DFT results

r2SCAN predicts that Ti2GaC MAX phase (P63/mmc) (+3% biaxial strain in the (11-20) plane, other dimensions held) has a mean NN distance of 2.321 Å, a shortest bond length from C to its first coordination sphere of 2.125 Å and a longest C–neighbour distance in the first coordination sphere of 2.157 Å.
HSE06 gives Mo3Ru3Ga2 (No. 160) (+3% biaxial strain parallel to (0001), zero out-of-plane strain) a DOS near E_F (about ±0.2 eV) of 0.131 states/eV per atom, a strain energy per atom of 44.80 meV/atom and a half-trace of the in-plane stress tensor (compression negative) of 15.46 GPa.